Computed values

Q: What does r2SCAN+rVV10 give for C18H12N2O4 (C2/c)?
A: The average volume per atom is 10.0 A^3/atom.

Q: What does r2SCAN+rVV10 give for CsCeHg2Br8 (P-1)?
A: The Ce spin moment magnitude (with SOC) is 1.00 μB and the total spin moment (SOC included) is 0.99 μB per formula unit.

Q: What does r²SCAN give for NbO2 (C2/m)?
A: The DOS at E_F is 0.14 per eV per atom.

Task: estimate the r²SCAN result for SrCu4F12 (Im-3).
Answer: average interband contribution to Im(ε) in the 800–2500 nm range 0.84

Task: estimate the r²SCAN result for Li4CaB10O16(OH)4 (Pnc2).
Answer: E_form -2.42 eV/atom

Task: estimate the r²SCAN result for V6MoFe5 (Immm).
Answer: elastic tensor component C11 242 GPa, elastic tensor component C12 53.3 GPa, elastic tensor component C13 59.5 GPa, elastic tensor component C22 253 GPa, elastic tensor component C23 58.6 GPa and elastic tensor component C33 240 GPa

Task: estimate the r²SCAN result for LaPtZnAl2 (P4/nmm).
Answer: D(E_F) with spin-orbit interaction 0.48 per eV per atom and cohesion energy calculated with SO coupling 4.40 eV/atom

Q: What does r2SCAN+rVV10 give for CsIn5Te8 (C2/m)?
A: The n(Cs 5p) per atom summed over filled states is 6.0, the centroid of the occupied Cs 5p PDOS (E_VBM = 0) is -8.90 eV, the n(In 5s) per atom summed over filled states is 1.1, the centroid of the occupied In 5s PDOS (E_VBM = 0) is -5.64 eV, the n(In 5p) per atom summed over filled states is 1.7 and the n(Te 5s) per atom summed over filled states is 1.7.